| Compound | Space group | Case | Theory | Remark | Result |
|---|---|---|---|---|---|
| trigonal Al2C2CrTa3 | P3m1 | neutral point defect C_Al (15-fold site), 32-site supercell | r²SCAN | - | mean outward shift of the defect site's first shell of neighbours 0.001 Å; largest shift of a host atom 0.071 Å |
| monoclinic As2In6P3Sb | Pm | neutral point defect As_i, 24 atoms per supercell, pure elements as reference | HSE06 | doubtful: it includes the strain energy of another functional's geometry | defect formation energy 2.40 eV |